Calculated properties

At the HSE06 level, a complex of a fluorine-on-nitrogen substitution and a manganese-on-gallium substitution in wurtzite GaN (P6<sub>3</sub>mc) (charge -1, spin 5/2, about C1 symmetry, nucleus: Ga with 3 N at 1.96 to 2.03 Å and 1 F at 2.13 Å, 3.17 Å from the atom with the most spin) (remark: the isotropic part lacks core polarization) shows an A<sub>iso</sub>(⁶⁹Ga) of 28.4 MHz and a ⁶⁹Ga anisotropic hyperfine parameter b (A∥ = a + 2b) of 1.23 MHz.